HSE06 ΔSCF on r2SCAN geometries gives a Ga atom (with a share of the trapped electrons; neighbours O at 1.81 and 1.94 Å; H at 1.82 Å; nearest metal In at 2.61 Å; 1.72 Å from the defect) at an O vacancy holding one H (charge -1; as H on metal; the missing O was bonded to 2 Ga and 1 Zn; nearest metals Ga at 1.7 Å, Ga at 1.8 Å, Zn at 3.1 Å, Zn at 3.3 Å and In at 3.4 Å) in a-InGaZnO$_{4}$ at a low density of 5.24 g/cm³ (remark: not checked against measurements; a learned potential made the glass; metals trap two of the electrons, and in HSE06 such forms are almost never as stable as charge +1; without the cell's charged background, about 0.2 eV higher per unit of positive charge) a Ga 2p BE shift vs. mean Ga BE of the defect-free film of -0.01 eV.
HSE06 ΔSCF on r2SCAN geometries predicts that a metal with a share of the trapped electrons at an O vacancy holding one H (charge -1; with two electrons trapped on metals) in a-GaZnO (Ga:Zn = 1:2) (remark: not checked against measurements; a learned potential made the glass; without the cell's charged background, about 0.2 eV higher per unit of positive charge; some sites include a lasting rearrangement of the glass; most sites are probably less stable than at charge +1) has a mean shift in Ga 2p core-electron binding energy (ΔCEBE) across 4 sites where the atom is gallium, measured from that element's average in the defect-free film of -0.54 eV, a min. ΔBE(Ga 2p) (4 Ga sites, vs. mean Ga BE of the defect-free film) of -0.76 eV and a Ga 2p core-level binding energy shift relative to the Ga average in the defect-free film (maximum over 4 sites where the atom is Ga) of -0.22 eV.
PBEsol ΔSCF on r2SCAN geometries gives a Mg–vacancy defect pair (MgGa–VO) in β-gallium sesquioxide (space group C2/m) (charge +1, on the O site with 4 Ga at 1.87 to 2.08 Å and the Ga site with 6 O at 1.94 to 2.08 Å, atom: Ga with 5 O at 1.86 to 2.05 Å, 2.3 Å from the defect) (remark: such values missed their lab check, which had only other elements) a Ga 2p core-level shift relative to the same site in the perfect crystal of 0.65 eV and a Ga 2p core-level shift with respect to the site-averaged pristine bulk value of 0.58 eV.
r2SCAN ΔSCF on HSE06 geometries gives a Ga atom (bonded to 4 As at 2.47 to 2.49 Å; 2.8 Å into the GaAs from the interface) in a stack of HfO$_{2}$-covered GaAs(110) (remark: atoms' shifts narrowly missed their lab check; one small model of the interface) a Ga 2p chemical shift from the average binding energy in the bulk-like region of the GaAs of -0.03 eV.
HSE06 ΔSCF on r2SCAN geometries predicts that a Ga atom (neighbours O at 1.75, 1.78 and 1.82 Å; nearest metal Ga at 3.01 Å; 2.43 Å from the defect) at an O vacancy (charge +2; the missing O was bonded to 2 Ga and 2 Zn; nearest metals Ga at 2.2 Å, Ga at 2.4 Å, Zn at 2.5 Å, Zn at 2.7 Å and Ga at 3.0 Å) in a-GaZnO (Ga:Zn = 5:1) (remark: not checked against measurements; a learned potential made the glass; includes a lasting rearrangement of the glass; without the cell's charged background, about 0.2 eV higher per unit of positive charge) has a Ga 2p BE shift vs. mean Ga BE of the defect-free film of 1.29 eV.
LAK ΔSCF on r2SCAN geometries predicts that the nearest metal to an H on metal at an O vacancy holding one H (charge -1; with two electrons trapped on metals) in amorphous In-Ga-Zn-O (In:Ga:Zn = 1:2:1) (remark: not checked against measurements; a learned potential made the glass; without the cell's charged background, about 0.2 eV higher per unit of positive charge; some sites may ionize in a larger cell; some sites aren't minima in HSE06; some sites include a lasting rearrangement of the glass; most sites are probably less stable than at charge +1) has a mean shift in Ga 2p core-electron binding energy (ΔCEBE) across 8 sites where the atom is gallium, measured from that element's average in the defect-free film of -0.31 eV, a min. ΔBE(Ga 2p) (8 Ga sites, vs. mean Ga BE of the defect-free film) of -0.62 eV and a Ga 2p core-level binding energy shift relative to the Ga average in the defect-free film (maximum over 8 sites where the atom is Ga) of -0.10 eV.
LAK ΔSCF on r2SCAN geometries predicts that a Ga atom (with a share of the trapped electrons; neighbours O at 1.85, 1.94 and 1.97 Å; nearest metal Ga at 2.58 Å; 1.32 Å from the defect) at an O vacancy (charge 0; the missing O was bonded to 2 Ga and 1 Zn; nearest metals Ga at 1.3 Å, Ga at 1.3 Å, Zn at 3.0 Å, Zn at 3.0 Å and Zn at 3.5 Å) in amorphous In-Ga-Zn-O (In:Ga:Zn = 1:3:6) (remark: not checked against measurements; a learned potential made the glass; includes a lasting rearrangement of the glass) has a Ga 2p BE shift vs. mean Ga BE of the defect-free film of -0.43 eV.
HSE06 ΔSCF predicts that a Ga atom (bonded to 4 O at 1.76 to 1.92 Å; 5.9 Å from the defect's centre; 2.2 Å into the amorphous InGaZnO4 from the interface) at C on O's site with added H (charge +4; spin moment 1 μB; 0.4 Å into the amorphous InGaZnO4 from the interface) in a stack of amorphous Al2O3 on amorphous InGaZnO4 (remark: atoms' shifts narrowly missed their lab check; one small model of the interface; the mean of any spin-split line; includes a wider rearrangement of the stack; atoms move off their sites; a lower structure may be missing) has a Ga 2p binding energy shift relative to the average inside the defect-free amorphous InGaZnO$_{4}$ of 0.24 eV.
HSE06 ΔSCF on r2SCAN geometries gives F on O's site next to Ga on Sn's site in rutile SnO2 (space group P42/mnm) (charge 0, atom: Ga with 5 O at 1.91 to 2.00 Å and 1 F at 2.29 Å, part of the defect) (remark: such values missed their lab check, which had only other elements) a Ga 2p XPS chemical shift vs. Ga on the Sn site (q = -1) of 0.72 eV.
LAK ΔSCF on r2SCAN geometries gives a Ga atom (neighbours O at 1.85, 1.86 and 1.86 Å; H at 1.53 Å; nearest metal Ga at 2.94 Å; 1.53 Å from the defect) at interstitial H (charge -1; as H on metal; nearest metals Ga at 1.5 Å, Ga at 2.1 Å, In at 2.8 Å, Ga at 2.8 Å and In at 2.9 Å) in amorphous In-Ga oxide (In:Ga = 1:2) (remark: not checked against measurements; a learned potential made the glass; usually not the lowest form at this charge; without the cell's charged background, about 0.2 eV higher per unit of positive charge) a Ga 2p BE shift vs. mean Ga BE of the defect-free film of -0.45 eV.
r2SCAN ΔSCF gives a Ga atom (neighbours O at 1.87, 1.87 and 1.89 Å; H at 1.56 Å; nearest metal Ga at 3.18 Å; 1.56 Å from the defect) at interstitial H (charge -1; as H on metal; nearest metals Ga at 1.6 Å, Ga at 2.5 Å, Ga at 2.5 Å, In at 2.9 Å and Ga at 3.2 Å) in a-InGaO (In:Ga = 1:1) (remark: not checked against measurements; a learned potential made the glass; usually not the lowest form at this charge; without the cell's charged background, about 0.2 eV higher per unit of positive charge) a Ga 2p BE shift vs. mean Ga BE of the defect-free film of -0.23 eV.
LAK ΔSCF on r2SCAN geometries predicts that a Ga atom (neighbours O at 1.89, 1.91, 2.00 and 2.03 Å; H at 1.73 Å; nearest metal In at 3.08 Å; 1.73 Å from the defect) at an O vacancy holding two H (charge +2; as one H on metal and a hydroxyl; the missing O was bonded to 3 In and 1 Ga; nearest metals Ga at 1.8 Å, In at 2.3 Å, In at 2.3 Å, In at 2.3 Å and In at 3.5 Å) in amorphous In-Ga-Zn-O (In:Ga:Zn = 5:1:3) (remark: not checked against measurements; a learned potential made the glass; without the cell's charged background, about 0.2 eV higher per unit of positive charge) has a Ga 2p BE shift vs. mean Ga BE of the defect-free film of 0.42 eV.
LAK ΔSCF on r2SCAN geometries gives a Ga atom (neighbours O at 1.85, 1.87 and 1.92 Å; H at 1.58 Å; nearest metal Zn at 2.81 Å; 1.58 Å from the defect) at an O vacancy holding one H (charge +1; as H on metal; the missing O was bonded to 2 Ga and 1 Zn; nearest metals Ga at 1.8 Å, Zn at 2.2 Å, Ga at 2.8 Å, Ga at 3.1 Å and Ga at 3.3 Å) in a-GaZnO (Ga:Zn = 2:1) (remark: not checked against measurements; a learned potential made the glass; without the cell's charged background, about 0.2 eV higher per unit of positive charge) a Ga 2p BE shift vs. mean Ga BE of the defect-free film of -0.09 eV.
LAK ΔSCF on r2SCAN geometries predicts that a Ga atom (with a share of the trapped electrons; neighbours O at 1.88, 1.97 and 2.02 Å; H at 1.71 Å; nearest metal In at 2.59 Å; 1.71 Å from the defect) at an O vacancy holding one H (charge -1; as H on metal; the missing O was bonded to 3 Ga; nearest metals Ga at 1.8 Å, Ga at 1.9 Å, Ga at 2.2 Å, Ga at 3.3 Å and Ga at 3.9 Å) in amorphous In-Ga oxide (In:Ga = 1:5) (remark: not checked against measurements; a learned potential made the glass; metals trap two of the electrons, and in HSE06 such forms are almost never as stable as charge +1; without the cell's charged background, about 0.2 eV higher per unit of positive charge) has a Ga 2p BE shift vs. mean Ga BE of the defect-free film of -0.55 eV.
HSE06 ΔSCF on r2SCAN geometries gives a metal with a share of the trapped electrons at an O vacancy holding one H (charge -1; with two electrons trapped on metals) in amorphous Ga-Zn oxide (Ga:Zn = 1:1) (remark: not checked against measurements; a learned potential made the glass; without the cell's charged background, about 0.2 eV higher per unit of positive charge; most sites are probably less stable than at charge +1) a mean shift in Ga 2p core-electron binding energy (ΔCEBE) across 8 sites where the atom is gallium, measured from that element's average in the defect-free film of -0.69 eV, a min. ΔBE(Ga 2p) (8 Ga sites, vs. mean Ga BE of the defect-free film) of -1.20 eV, a Ga 2p core-level binding energy shift relative to the Ga average in the defect-free film (maximum over 8 sites where the atom is Ga) of -0.37 eV, a mean shift in Zn 2p core-electron binding energy (ΔCEBE) across 4 sites where the atom is zinc, measured from that element's average in the defect-free film of -0.07 eV, a min. ΔBE(Zn 2p) (4 Zn sites, vs. mean Zn BE of the defect-free film) of -0.55 eV and a Zn 2p core-level binding energy shift relative to the Zn average in the defect-free film (maximum over 4 sites where the atom is Zn) of 0.29 eV.
LAK ΔSCF on r2SCAN geometries gives a Ga atom (neighbours O at 1.80, 1.84 and 1.86 Å; H at 1.60 Å; nearest metal In at 2.83 Å; 1.6 Å from the defect) at an O vacancy holding one H (charge +1; as H on metal; the missing O was bonded to 2 Ga and 1 Zn; nearest metals Ga at 1.7 Å, Ga at 1.9 Å, Zn at 2.0 Å, In at 3.2 Å and Zn at 3.4 Å) in amorphous In-Ga-Zn-O (In:Ga:Zn = 1:1:2) (remark: not checked against measurements; a learned potential made the glass; without the cell's charged background, about 0.2 eV higher per unit of positive charge) a Ga 2p BE shift vs. mean Ga BE of the defect-free film of 0.17 eV.
r2SCAN ΔSCF predicts that a Ga atom (with a share of the trapped electrons; neighbours O at 1.83, 1.89 and 1.90 Å; nearest metal Zn at 2.60 Å; 1.55 Å from the defect) at an O vacancy (charge 0; the missing O was bonded to 1 Ga and 2 Zn; nearest metals Ga at 1.6 Å, Zn at 1.6 Å, Zn at 1.7 Å, Zn at 3.2 Å and Ga at 3.3 Å) in a-GaZnO (Ga:Zn = 1:5) (remark: not checked against measurements; a learned potential made the glass) has a Ga 2p BE shift vs. mean Ga BE of the defect-free film of -0.20 eV.
r2SCAN ΔSCF on HSE06 geometries gives a Ga atom (bonded to 1 H at 1.78 Å and 4 N at 1.98 to 2.02 Å; bonded to the added H; 4.0 Å into the GaN from the interface at the N face (000-1) of GaN) at interstitial H (charge -1; 4.6 Å into the GaN from the interface at the N face (000-1) of GaN) in a stack of SiO$_{2}$ on the polar planes of GaN (remark: atoms' shifts narrowly missed their lab check; one small model of the interface) a ΔE$_{B}$(Ga 2p) with respect to the mean E$_{B}$ inside the GaN without the defect of -0.61 eV.
HSE06 ΔSCF gives a Ga atom (bonded to 5 O at 1.89 to 2.18 Å; 4.7 Å into the amorphous InGaZnO4 from the interface) in a stack of amorphous HfO2 on amorphous InGaZnO4 (remark: atoms' shifts narrowly missed their lab check; one small model of the interface) a Ga 2p XPS peak shift towards higher binding energy from the average position inside the amorphous InGaZnO$_{4}$ of 0.11 eV.
r2SCAN ΔSCF gives a Ga atom (with a share of the trapped electrons; neighbours O at 1.88, 1.90 and 2.03 Å; nearest metal Zn at 2.47 Å; 1.57 Å from the defect) at an O vacancy holding one H (charge -1; as H on metal; the missing O was bonded to 1 Ga and 3 Zn; nearest metals Ga at 1.6 Å, Zn at 1.6 Å, Ga at 2.0 Å, Ga at 3.2 Å and Ga at 3.3 Å) in amorphous In-Ga-Zn-O (In:Ga:Zn = 1:3:2) (remark: not checked against measurements; a learned potential made the glass; it may ionize in a larger cell; metals trap two of the electrons, and in HSE06 such forms are almost never as stable as charge +1; without the cell's charged background, about 0.2 eV higher per unit of positive charge) a Ga 2p BE shift vs. mean Ga BE of the defect-free film of -0.81 eV.
LAK ΔSCF on r2SCAN geometries predicts that a Ga atom (neighbours O at 1.79, 1.83, 1.87 and 1.91 Å; nearest metal Ga at 3.05 Å) in amorphous In-Ga-Zn oxide (In:Ga:Zn = 1:1:4) (defect-free, quenched sample 2) (remark: not checked against measurements; a learned potential made the glass) has a Ga 2p BE shift vs. mean Ga BE of the defect-free film of 0.22 eV.
r2SCAN ΔSCF on HSE06 geometries gives a Ga atom (bonded to 3 N at 1.96 to 2.00 Å; 1.9 Å from the defect's centre; 1.6 Å into the GaN from the interface at the N face (000-1) of GaN) at an N vacancy (charge 0; spin moment 1 μB; 0.9 Å into the GaN from the interface at the N face (000-1) of GaN) in a stack of coherent epitaxial film of Al$_{0.25}$Ga$_{0.75}$N on the (0001) surface of GaN (remark: atoms' shifts narrowly missed their lab check; one small model of the interface; the alloy is an ordered stand-in; the mean of any spin-split line) a defect-induced shift in the Ga 2p binding energy of the same atom of -0.28 eV.
PBEsol ΔSCF on r2SCAN geometries predicts that an As–H defect pair (As$_\text{Ga}$–H$_\text{i}$) in zinc blende gallium monoarsenide (space group F$\bar{4}$3m) (charge +1, atom: Ga with 4 As at 2.44 to 2.50 Å, 4.0 Å from the defect) (remark: such values missed their lab check, which had only other elements; one k-point can split like atoms by about 0.3 eV) has a Ga 2p core-level shift relative to the perfect crystal of 0.27 eV.
LAK ΔSCF on r2SCAN geometries predicts that a Ga atom (with a share of the trapped electrons; neighbours O at 1.85, 1.87 and 1.90 Å; nearest metal In at 2.79 Å; 1.66 Å from the defect) at an O vacancy holding one H (charge -1; as H on metal; the missing O was bonded to 4 In; nearest metals Ga at 1.7 Å, In at 1.7 Å, In at 1.8 Å, In at 3.2 Å and Zn at 3.6 Å) in amorphous In-Ga-Zn-O (In:Ga:Zn = 4:1:1) (remark: not checked against measurements; a learned potential made the glass; it may ionize in a larger cell; metals trap two of the electrons, and in HSE06 such forms are almost never as stable as charge +1; without the cell's charged background, about 0.2 eV higher per unit of positive charge) has a Ga 2p BE shift vs. mean Ga BE of the defect-free film of -0.69 eV.
PBEsol ΔSCF on HSE06 geometries predicts that a Ga atom (bonded to 4 As at 2.47 to 2.48 Å; 9.3 Å into the In0.5Ga0.5As from the interface) in a stack of Al$_{2}$O$_{3}$ on In$_{0.5}$Ga$_{0.5}$As(001) (cation-term.) (remark: atoms' shifts narrowly missed their lab check; one small model of the interface; the alloy is an ordered stand-in) has a Ga 2p chemical shift from the average binding energy in the bulk-like region of the In$_{0.5}$Ga$_{0.5}$As of 0.01 eV, an initial-state Ga 2p CLS (vs. In$_{0.5}$Ga$_{0.5}$As interior average) of 0.01 eV and an electronic relaxation contribution to the Ga 2p BE shift from the average over interior gallium atoms of the In$_{0.5}$Ga$_{0.5}$As of 0.00 eV.
r2SCAN ΔSCF predicts that Ru replacing Ga (RuGa) in wurtzite gallium mononitride (charge +1, atom: Ga with 4 N at 1.93 to 1.98 Å, 3.2 Å from the defect) (remark: such values missed their lab check, which had only other elements) has a Ga 2p core-level shift relative to the perfect crystal of 0.39 eV, an initial-state contribution to the Ga 2p core-level shift relative to the perfect crystal of 0.47 eV and a final-state relaxation contribution to the Ga 2p BE shift from the perfect-lattice value of -0.08 eV.
PBEsol ΔSCF on HSE06 geometries gives a Ga atom (bonded to 4 O at 1.81 to 1.90 Å; 2.5 Å from the defect's centre; 3.3 Å into the amorphous In3GaZn2O8 from the interface) at an O vacancy (charge +2; 2.8 Å into the amorphous In3GaZn2O8 from the interface) in a stack of amorphous Al2O3 on amorphous In3GaZn2O8 (remark: atoms' shifts narrowly missed their lab check; one small model of the interface; includes a wider rearrangement of the stack; atoms move off their sites) a defect-induced shift in the Ga 2p binding energy of the same atom of -0.09 eV, a Ga 2p binding-energy shift excluding final-state screening, vs. the same atom with no defect of 0.08 eV and a final-state relaxation contribution to the Ga 2p BE shift vs. the same atom with no defect of -0.17 eV.